tetragonal CaZn2GaSi (I-4m2, #119) by DFT-PBEsol → ΔHf -0.3 eV per atom
monoclinic ordered Al0.25In0.75S2 (Cm, #8) by DFT (LDA) (remark: doubtful: it includes the strain energy of another functional's geometry) → ΔHf -0.6 eV per atom